Computed values

When a Cl atom (bonded to Si and Co of the surface; one of 2 alike) of reacted SOCl2 (split into OS (on Co and Si) and 2 × Cl (on Co and Si)) on bare CoSi2(111), ending in a Si-Co-Si trilayer (coverage 0.91 per nm²) is calculated with r²SCAN ΔSCF on r²SCAN+rVV10 geometries (remark: not checked against measurements; other products may be lower), the Cl 2p3/2 core-electron binding energy shift (ΔCEBE) relative to Cl bound to S in an isolated SOCl₂ molecule once the adsorbate-free substrate's work function is added is -2.39 eV, the initial-state contribution to the Cl 2p3/2 core-level shift relative to Cl bonded to S in gas-phase SOCl₂, with the work function of the adsorbate-free surface added is 0.27 eV and the screening term in ΔEB(Cl 2p3/2) relative to S-bound Cl in SOCl₂(g), with the adsorbate-free work function φ added to the Fermi-referenced EB is -2.66 eV.

We ran r²SCAN ΔSCF on r²SCAN+rVV10 geometries on a Cl atom (in Cl3Ti; bonded to Ti, and to 2 Hf of the surface) of reacted TiCl4 (split into Cl3Ti (on Hf and O) and Cl (on Hf)) on bare monoclinic HfO2(001) (coverage 0.95 per nm²) (remark: not checked against measurements; the surface is metastable, as it has a lower form; other products may be lower) and found that its Cl 2p3/2 binding energy minus that of Cl bonded to Ti in gaseous TiCl₄ is -0.53 eV, its Cl 2p3/2 XPS shift due to initial-state effects, relative to Ti-bound Cl in TiCl₄ vapor is 0.58 eV and its final-state contribution to the Cl 2p3/2 core-level shift relative to Cl bonded to Ti in gas-phase TiCl₄ is -1.11 eV.

When a Cl atom (in C3H7Cl2Si; bonded to Si, and to Ru of the surface; one of 2 alike) of reacted Si(nPr)Cl3 (split into C3H7Cl2Si (on Ru) and Cl (on Ru)) on uncovered (0001) face of ruthenium (surface concentration Γ = 0.99 nm⁻²) is calculated with PBEsol ΔSCF on r²SCAN+rVV10 geometries (remark: not checked against measurements; other products may be lower), the core-level Cl 2p3/2 binding-energy shift (relative to Cl bonded to Si in gaseous Si(nPr)Cl3, after adding the adsorbate-free surface's work function) is -1.82 eV.

When a Cl atom (bonded to Al) of intact adsorbed AlMeCl2 on uncovered (111) face of iridium (surface concentration Γ = 0.98 nm⁻²) is calculated with r²SCAN ΔSCF on r²SCAN+rVV10 geometries (remark: not checked against measurements), the core-level Cl 2p3/2 binding-energy shift (relative to Cl bonded to Al in gaseous AlMeCl2, after adding the adsorbate-free surface's work function) is -2.06 eV, the initial-state part of the Cl 2p3/2 shift (relative to Cl bonded to Al in gaseous AlMeCl2, after adding the adsorbate-free surface's work function) is -0.08 eV and the final-state (screening) part of the Cl 2p3/2 shift (relative to Cl bonded to Al in gaseous AlMeCl2, after adding the adsorbate-free surface's work function) is -1.98 eV.

When a Cl atom (bonded to Al) of intact adsorbed AlCl3 on uncovered (111) face of rhodium (surface concentration Γ = 1.01 nm⁻²) is calculated with PBEsol ΔSCF on r²SCAN+rVV10 geometries (remark: not checked against measurements; at best metastable, as a reacted form is lower), the Cl 2p3/2 core-electron binding energy shift (ΔCEBE) relative to Cl bound to Al in an isolated AlCl₃ molecule once the adsorbate-free substrate's work function is added is -3.07 eV.

We ran HSE06 ΔSCF on r²SCAN+rVV10 geometries on a Cl atom (in Cl3Hf; bonded to Hf; one of 3 alike) of the adsorbed product of the step N-H* + HfCl4 → N-HfCl3* + HCl on α-cristobalite-type SiO₂(101) with a surface NH₂ concentration of 4.9 × 10¹⁸ m⁻² (surface concentration Γ = 0.61 nm⁻²) (remark: not checked against measurements; one of several forms of this termination; the surface is metastable, as it has a lower form; the product may have lower forms) and found that its Cl 2p3/2 binding energy minus that of Cl bonded to Hf in gaseous HfCl₄ is -3.69 eV.

We ran PBEsol ΔSCF on r²SCAN+rVV10 geometries on a Cl atom (no bond to the surface; accepting 3 H bonds from O) of reacted HfCl4 (split into Cl3Hf (on O) and Cl (with no bond to the surface)) on AlN(0001) surface with 3/4 of the topmost Al atoms terminated by OH and the remaining 1/4 by H₂O (surface concentration Γ = 1.00 nm⁻²) (remark: not checked against measurements; the slab has an unscreened polarization field; the surface is metastable, as it has a lower form; other products may be lower) and found that its Cl 2p3/2 binding energy minus that of Cl bonded to Hf in gaseous HfCl₄ is -3.89 eV.

We ran PBEsol ΔSCF on r²SCAN+rVV10 geometries on a Cl atom (bonded to Hf, and to 2 Mo of the surface) of intact adsorbed HfCl4 on (110) surface of molybdenum with a 2×1 superstructure of oxygen in threefold hollows at half-monolayer coverage (surface concentration Γ = 0.89 nm⁻²) (remark: not checked against measurements; at best metastable, as a reacted form is lower) and found that its Cl 2p3/2 core-electron binding energy shift (ΔCEBE) relative to Cl bound to Hf in an isolated HfCl₄ molecule once the adsorbate-free substrate's work function is added is -2.02 eV.

When a Cl atom (bonded to Mo, and to Ti of the surface; Cl-Mo 2.37 Å, Cl-surface Ti 2.55 Å) of intact adsorbed MoOCl4 on O/TiN(111) (1 ML in bulk-continuation N sites, 1/3 of the O present as OH) (surface concentration Γ = 1.08 nm⁻²) is calculated with RPBE ΔSCF on r²SCAN+rVV10 geometries (remark: not checked against measurements; an idealized termination; a bond of the surface opens), the Cl 2p3/2 core-electron binding energy shift (ΔCEBE) relative to Cl bound to Mo in an isolated MoOCl₄ molecule once the adsorbate-free substrate's work function is added is -3.39 eV.

When a Cl atom (in AlClHO; bonded to Al; accepting an H bond from O) of the adsorbed product of the step O-AlCl2* + H2O → O-AlCl(OH)* + HCl (earlier: AlCl3 monomer binds at O-H and loses Cl as HCl) on hydroxylated α-Al₂O₃(0001) (15.3 bridging OH/nm²) (surface concentration Γ = 0.73 nm⁻²) is calculated with HSE06 ΔSCF on r²SCAN+rVV10 geometries (remark: not checked against measurements; the product may have lower forms), the Cl 2p3/2 binding energy minus that of Cl bonded to Al in gaseous AlCl₃ is -4.05 eV.

We ran r²SCAN ΔSCF on r²SCAN+rVV10 geometries on a Cl atom (bonded to Si of the surface; one of 2 alike) of reacted SOCl2 (split into OS (on Ni and Si) and 2 × Cl (on Si)) on clean (010)-oriented NiSi surface (Pnma convention, b shorter than a and c) (surface concentration Γ = 0.89 nm⁻²) (remark: not checked against measurements; the thin slab distorts; the surface is metastable, as it has a lower form; other products may be lower) and found that its Cl 2p3/2 core-electron binding energy shift (ΔCEBE) relative to Cl bound to S in an isolated SOCl₂ molecule once the adsorbate-free substrate's work function is added is -3.28 eV, its initial-state contribution to the Cl 2p3/2 core-level shift relative to Cl bonded to S in gas-phase SOCl₂, with the work function of the adsorbate-free surface added is -1.09 eV and its screening term in ΔEB(Cl 2p3/2) relative to S-bound Cl in SOCl₂(g), with the adsorbate-free work function φ added to the Fermi-referenced EB is -2.19 eV.

When a Cl atom (bonded to Hf, and to Zn of the surface) of intact adsorbed HfCl4 on bare non-crystalline InGaZnO₄ (surface concentration Γ = 0.86 nm⁻²) is calculated with r²SCAN ΔSCF on r²SCAN+rVV10 geometries (remark: not checked against measurements; one small patch, and a learned potential made the glass), the Cl 2p3/2 binding energy minus that of Cl bonded to Hf in gaseous HfCl₄ is -1.13 eV, the Cl 2p3/2 XPS shift due to initial-state effects, relative to Hf-bound Cl in HfCl₄ vapor is 0.13 eV and the final-state contribution to the Cl 2p3/2 core-level shift relative to Cl bonded to Hf in gas-phase HfCl₄ is -1.26 eV.

We ran PBEsol ΔSCF on r²SCAN+rVV10 geometries on a Cl atom (in ClMoO2; bonded to Mo; accepting an H bond from O) of the adsorbed product of the step O-H* + MoO2Cl2 → O-MoO2Cl* + HCl on GaN(0001) surface with 3/4 of the topmost Ga atoms terminated by OH and the remaining 1/4 by H₂O (surface concentration Γ = 0.95 nm⁻²) (remark: not checked against measurements; the slab has an unscreened polarization field; the surface is metastable, as it has a lower form; the product may have lower forms) and found that its Cl 2p3/2 binding energy minus that of Cl bonded to Mo in gaseous MoO₂Cl₂ is -3.49 eV.

We ran RPBE ΔSCF on r²SCAN+rVV10 geometries on a Cl atom (bonded to 3 Cu of the surface) of adsorbed atomic Cl on uncovered (111) face of copper (surface concentration Γ = 1.14 nm⁻²) (remark: not checked against measurements) and found that its Cl 2p3/2 core-electron binding energy shift (ΔCEBE) relative to Cl bound to H in an isolated HCl molecule once the adsorbate-free substrate's work function is added is -4.37 eV.

We ran r²SCAN ΔSCF on r²SCAN+rVV10 geometries on a Cl atom (bonded to Si of the surface) of reacted HCl (split into Cl (on Si) and H (on N)) on bare β-Si3N4(0001) (coverage 0.67 per nm²) (remark: not checked against measurements; the surface is metastable, as it has a lower form; other products may be lower) and found that its Cl 2p3/2 binding energy minus that of Cl bonded to H in gaseous HCl is -2.46 eV, its Cl 2p3/2 XPS shift due to initial-state effects, relative to H-bound Cl in HCl vapor is -0.20 eV and its final-state contribution to the Cl 2p3/2 core-level shift relative to Cl bonded to H in gas-phase HCl is -2.26 eV.

We ran r²SCAN ΔSCF on r²SCAN+rVV10 geometries on a Cl atom (no bond to the surface; accepting 2 H bonds from N) of reacted Cl2 (split into Cl (on Si) and Cl (with no bond to the surface)) on Si(100)-(2×1) with one NH₂ and one H coadsorbed on each dimer in a non-alternating arrangement along the row (surface concentration Γ = 0.85 nm⁻²) (remark: not checked against measurements; other products may be lower) and found that its ΔBE(Cl 2p3/2) vs. Cl bonded to Cl in Cl₂(g) is -6.99 eV, its initial-state contribution to the Cl 2p3/2 core-level shift relative to Cl bonded to Cl in gas-phase Cl₂ is -4.49 eV and its final-state part of ΔBE(Cl 2p3/2) vs. Cl bonded to Cl in Cl₂(g) is -2.50 eV.